Simulation summary

clean TiN(100) surface, N atom (in C4H12NSi; bonded to 2 C and Si, and to Ti of the surface) of the adsorbed product of the step SiMe2(NMe2)2 → SiMe2(NMe2)* + NMe2*, coverage 0.86 per nm² by r2SCAN ΔSCF on r2SCAN+rVV10 geometries (remark: not checked against measurements; the product may have lower forms) => initial-state part of the N 1s shift (relative to N bonded to 2 C and Si in gaseous SiMe2(NMe2)2, after adding the adsorbate-free surface's work function) 0.71 eV